First-principles data

[r2SCAN] Zn2Cd2RbAs3 in #115, same cell size and shape as RbMg2Zn2As3: ⟨d_NN⟩ = 2.725 Å, average distance from the Cd site to its 9 nearest neighbors = 2.926 Å
[r2SCAN] PbSrBa2Te4 in #10, same cell size and shape as Ba2SrCaTe4: ⟨d_NN⟩ = 3.366 Å, average distance from the Pb site to its 6 nearest neighbors = 3.326 Å
[PBEsol] SbOCl (antimony oxychloride) in #129, same cell size and shape as GdOCl: ⟨d_NN⟩ = 2.511 Å, average distance from the Sb site to its 4 nearest neighbors = 2.263 Å
[r2SCAN] WTa3S6 in #146, +2.4% strain along [11-20], no Poisson relaxation: ⟨d_NN⟩ = 2.440 Å, distance from sulfur to the closest atom in its first coordination shell = 2.411 Å, longest S–neighbour distance in the first coordination sphere = 2.565 Å
[r2SCAN] PbHf3 in #63, same cell size and shape as Hf3Sn: ⟨d_NN⟩ = 3.032 Å, average distance from the Pb site to its 12 nearest neighbors = 3.122 Å
[PBEsol] AlMn3Ta2 in #123, (110) plane strained biaxially by -3.6%, remaining dimensions unchanged: ⟨d_NN⟩ = 2.488 Å, distance from tantalum to the closest atom in its first coordination shell = 2.509 Å, longest Ta–neighbour distance in the first coordination sphere = 2.980 Å
[r2SCAN+rVV10] MoV2S4Se2 in #187, same cell size and shape as W2MoS4Se2: ⟨d_NN⟩ = 2.418 Å, average distance from the V site to its 6 nearest neighbors = 2.370 Å
[r2SCAN] Mg6FeGe2 in #189, (11-20) plane strained biaxially by -4.5%, remaining dimensions unchanged: ⟨d_NN⟩ = 2.710 Å, distance from magnesium to the closest atom in its first coordination shell = 2.624 Å, longest Mg–neighbour distance in the first coordination sphere = 3.130 Å
[r2SCAN] A15 IrNb3, +1% strain along [111], no Poisson relaxation: ⟨d_NN⟩ = 2.656 Å, distance from iridium to the closest atom in its first coordination shell = 2.878 Å, longest Ir–neighbour distance in the first coordination sphere = 2.896 Å
[r2SCAN] BaNbP2O8 in P-3m1, +1.12% shear strain between [0001] and [1-100]: ⟨d_NN⟩ = 1.680 Å, distance from barium to the closest atom in its first coordination shell = 2.907 Å, longest Ba–neighbour distance in the first coordination sphere = 3.074 Å
[r2SCAN+D3(BJ)] Al2NP in #160, (10-10) plane strained biaxially by +1.6%, remaining dimensions unchanged: ⟨d_NN⟩ = 2.033 Å, distance from nitrogen to the closest atom in its first coordination shell = 1.911 Å, longest N–neighbour distance in the first coordination sphere = 2.087 Å
[PBEsol] InAu5Pd6 in #10, same cell size and shape as Pd6Au5Ag: ⟨d_NN⟩ = 2.791 Å, average distance from the In site to its 12 nearest neighbors = 2.807 Å
[r2SCAN] AlZr3N in #63, +3% strain along [001], no Poisson relaxation: ⟨d_NN⟩ = 2.413 Å, distance from zirconium to the closest atom in its first coordination shell = 2.261 Å, longest Zr–neighbour distance in the first coordination sphere = 2.365 Å
[r2SCAN+D3(BJ)] C14H4S12 in #2, (001) plane strained biaxially by -3%, remaining dimensions unchanged: ⟨d_NN⟩ = 1.435 Å, distance from hydrogen to the closest atom in its first coordination shell = 1.082 Å, longest H–neighbour distance in the first coordination sphere = 1.083 Å
[r2SCAN] Ru3V in #194, under +1.8% shear between [0001] and [11-20]: ⟨d_NN⟩ = 2.591 Å, distance from ruthenium to the closest atom in its first coordination shell = 2.584 Å, longest Ru–neighbour distance in the first coordination sphere = 2.756 Å
[PBEsol] ordered Sr0.5Ca0.5Cd2Al2N4 in #1, same cell size and shape as SrCaMg4Al4N8: ⟨d_NN⟩ = 1.975 Å, average distance from the Cd site to its 4 nearest neighbors = 2.220 Å